- TiW2Mn in P4/nmm, #129: SevenNet-l3i5 (machine-learned potential) VRH shear modulus G 50.34 GPa, Young's modulus (Voigt–Reuss–Hill average) 140.1 GPa, elastic modulus C11 297.4 GPa, elastic modulus C12 167.1 GPa, elastic modulus C13 184.6 GPa, elastic modulus C33 272.8 GPa
- BaCaNH in P6_3mc, #186, +2.4% uniaxial strain along [0001]: TASK (remark: doubtful) harmonic average of the effective mass of holes over crystal directions 1.761 m_e
- MgY2SiO6 in R-3, #148: GGA-PBEsol VRH shear modulus G 73.84 GPa, Young's modulus (Voigt–Reuss–Hill average) 194.0 GPa, elastic modulus C11 320.7 GPa, elastic modulus C12 128.2 GPa, elastic modulus C13 81.99 GPa
- SrZrTeO6 in P312, at 9 GPa: TPSS electron band mass 0.56 m_e
- MoZrW2C4 in P2/m: GGA-PBEsol DOS near EF (about ±0.2 eV) 0.453 states/eV per atom, VRH shear modulus G 198.5 GPa, Young's modulus (Voigt–Reuss–Hill average) 498.4 GPa, Poisson's ratio νH in the Hill approximation 0.256, longitudinal wave speed cL in a polycrystal 7.195 km/s, polycrystalline shear wave velocity 4.123 km/s
- ordered Zn0.875Hg0.125Se0.875Te0.125 in P3m1, #156, +2% uniaxial strain along [0001]: Stillinger-Weber (force field) E_strained − E_unstrained 2.368 meV per atom, uniaxial stress σ (positive in tension) 1.602 GPa
- SrTlO6Br in P312, #149: GGA-PBEsol electron band mass 0.47 m_e
- Ru2CoNi4 in Imm2, #44: MACE-MPA-0 (machine-learned potential) lowest ω_opt(Γ) (< 0 if imaginary) 84.70 cm-1
- Ti4MgSiC2 in P-6m2, #187: PET-OMAD-S (machine-learned potential) ΔHf -0.7 eV atom⁻¹
- YTaBi2O8 in Imm2: r2SCAN meta-GGA V/N 14 Å³/atom
- Pb3SnSe3Te in Amm2, #38: SCAN 589 nm reflectivity 60.17 %, n(589 nm) 5.807, extinction coefficient at 589 nm 3.461, n(193 nm) 0.802, extinction coefficient at 193 nm 1.318
- SbAlI6 in C2/m, #12: AK13 (remark: doubtful) harmonic average of the effective mass of holes over crystal directions 2.660 m_e